crystal  symmetry  case  functional  remark  uniaxial-strain ideal strength σ_ideal at the first Cauchy stress maximum [GPa]  engineering strain at the peak of the tensile stress–strain curve [%]
HfO2  #14  baddeleyite, a < b < c, β = 100°, uniaxial strain perpendicular to (100), transverse lattice vectors fixed  DFT (PBEsol)  not checked against measurements; in r2SCAN an instability sets in before the peak  33.3  11.6